Calculated properties

## LaSc2Al3 (110) surface (#123), film thickness 9.8 Å
MACE-MPA-0 (machine-learned potential) results
specific surface energy: 1.03 J m⁻²

## Rh8Ni (#139)
HSE06 results
remark: doubtful: it includes the strain energy of another functional's geometry
heat of formation: 0.07 eV atom⁻¹